## MoSeS (space group Pm)
PBE+D3(BJ) results
energy of mixing from MoS2 and MoSe2 in the R3m structure: 1.706 meV/atom